DFT results

Compound, Case, Method, Remark, Mixing energy relative to isostructural Bi₃SbTe₆ and Bi₃SbSe₆ sheets [meV/atom]
Bi₃SbTe₃Se₃, 2D form, SCAN, doubtful: it includes the strain energy of another functional's geometry, 11.70